At the r²SCAN level, Ca4Pd3Si (space group Pmm2) shows an EFG tensor eigenvalue V_zz for Si of 0.90 ×10²¹ V/m² and an asymmetry parameter of the electric field gradient at Si of 0.78.
According to r²SCAN, La2YInC (space group P4/mmm) has a mean La Bader volume of 25.0 Å³, a mean Y Bader volume of 19.3 Å³, a mean In Bader volume of 48.4 Å³ and a mean C Bader volume of 19.3 Å³.